We ran r2SCAN+rVV10 on the band of the Si-O stretch of OH bonded to Si (mixed with the motion of the slab's own bonds; bend of OH bonded to Si; the lower in wavenumber of 2 such; one mode per cell) at the reacting site after the step O-H* + SiH3(NiPr2) → O-SiH3* + HNiPr2 on amorphous SiO2 with a surface OH density of 4.1 nm⁻² (computational cell 1.5 nm² in area) (remark: one small patch, and a learned potential made the glass; the product may have lower forms) and found that its average interatomic distance in the bonds that stretch is 1.632 angstrom, its longitudinal Cartesian force constant between the bonded atoms is 25.8 eV/Å² and its share of the assigned vibration in the band is 50 %.